Simulation summary

At the SevenNet-0 (machine-learned potential) level, NbTi₂Hf₂C₂N₃ (Imm2, orthorhombic) shows an atomic volume of 11 Å³ per atom.